C-on-O substitutional defect near the amorphous HfO2/amorphous In2O3 heterointerface, 6.4 Å into the amorphous In2O3 from interface 1; HSE (remark: one site in one model; shallow levels aren't counted; includes a wider rearrangement of the stack); stable defect charge from VBM to CBM of amorphous In2O3: 4 e